Q: What does transition-state theory on optB88-vdW//r2SCAN+rVV10 give for butylamine adsorbed on amorphous Si3N4 with 4.3 NH2 and 4.3 NH per nm² (1.16 nm² cell) (remark: not checked against measurements; one patch of a glass that a learned potential made; the slab has a lower form)?
A: The Arrhenius activation energy of molecular desorption (250 °C) is 0.81 eV, the log10 of the rate constant of molecular desorption in s⁻¹ (150 °C) is 8.8, the log10 of the rate constant of molecular desorption in s⁻¹ (250 °C) is 10.6, the log10 of the rate constant of molecular desorption in s⁻¹ (350 °C) is 11.9 and the log10 of the rate constant of molecular desorption in s⁻¹ (450 °C) is 12.7.

Task: estimate the transition-state theory on HSE06-D3(BJ)//r2SCAN+rVV10 result for MoCl5 adsorbed on a full inhibitor layer of (3-aminopropyl)triethoxysilane (bound by APTES + H* → SiC7H18NO2* + C2H6O; 1.4 per nm²), less one molecule per cell, on amorphous SiO₂ with 4.1×10¹⁴ OH/cm² (1.45 nm² surface unit cell) (remark: not checked against measurements; one patch of a glass that a learned potential made; the slab has a lower form; with estimated vibrations).
Answer: Arrhenius activation energy of molecular desorption (400 °C) 1.51 eV, log10 of the rate constant of molecular desorption in s⁻¹ (250 °C) 3.4, log10 of the rate constant of molecular desorption in s⁻¹ (400 °C) 6.7 and log10 of the rate constant of molecular desorption in s⁻¹ (550 °C) 8.7

Q: What does transition-state theory on r2SCAN+rVV10 give for trimethylaluminium adsorbed on a full inhibitor layer of (dimethylamino)trimethylsilane (bound by SiMe3(NMe2) → SiC5H14N* + ½ H2; 1.9 per nm²), less one molecule per cell, on Ru (0001), bare (1.57 nm² surface unit cell) (remark: not checked against measurements; with estimated vibrations)?
A: The Arrhenius activation energy of molecular desorption (250 °C) is 1.96 eV, the log10 of the prefactor of molecular desorption in s⁻¹ (250 °C) is 18.5, the log10 of the rate constant of molecular desorption in s⁻¹ (150 °C) is -4.9, the log10 of the rate constant of molecular desorption in s⁻¹ (250 °C) is -0.4 and the log10 of the rate constant of molecular desorption in s⁻¹ (350 °C) is 2.6.

Task: estimate the transition-state theory on r2SCAN+rVV10 result for HfCl4 adsorbed on a full inhibitor layer of diethyl sulfide (bound by Et2S → C2H5S* + C2H5*; 2.7 per nm²), less one molecule per cell, on W (110), bare (1.48 nm² surface unit cell) (remark: not checked against measurements; with estimated vibrations).
Answer: Arrhenius activation energy of molecular desorption (250 °C) 2.34 eV, log10 of the prefactor of molecular desorption in s⁻¹ (250 °C) 18.3, log10 of the rate constant of molecular desorption in s⁻¹ (150 °C) -9.5, log10 of the rate constant of molecular desorption in s⁻¹ (250 °C) -4.2 and log10 of the rate constant of molecular desorption in s⁻¹ (350 °C) -0.6

Task: estimate the transition-state theory on rev-vdW-DF2//r2SCAN+rVV10 result for C6H6 adsorbed on amorphous HfO₂ with 6.7×10¹⁴ OH/cm² (1.19 nm² surface unit cell) (remark: not checked against measurements; one patch of a glass that a learned potential made).
Answer: Arrhenius activation energy of molecular desorption (250 °C) 0.48 eV, log10 of the rate constant of molecular desorption in s⁻¹ (150 °C) 9.4, log10 of the rate constant of molecular desorption in s⁻¹ (250 °C) 10.5, log10 of the rate constant of molecular desorption in s⁻¹ (350 °C) 11.2 and log10 of the rate constant of molecular desorption in s⁻¹ (450 °C) 11.7

Q: What does transition-state theory on ωB97M-V//r2SCAN+rVV10 give for bis(tert-butylimido)bis(dimethylamido)molybdenum adsorbed on a full inhibitor layer of (dimethylamino)trimethylsilane (bound by SiMe3(NMe2) + H* → SiC3H9* + C2H7N; 2.7 per nm²) on amorphous Al₂O₃ with 7.2×10¹⁴ OH/cm² (1.11 nm² surface unit cell) (remark: not checked against measurements; crowded by its periodic images; one patch of a glass that a learned potential made; the slab has a lower form; with estimated vibrations)?
A: The Arrhenius activation energy of molecular desorption (250 °C) is 0.93 eV, the log10 of the rate constant of molecular desorption in s⁻¹ (150 °C) is 8.6, the log10 of the rate constant of molecular desorption in s⁻¹ (250 °C) is 10.7 and the log10 of the rate constant of molecular desorption in s⁻¹ (350 °C) is 12.1.